Computed values

At the PBEsol level, BaMgBiTaO₆ (F4̄3m) shows a V/N of 12.8 Å3/atom.
According to r²SCAN, Cu₂HfZr₂S₈ (C2/m) has a V/N of 20.3 Å3/atom.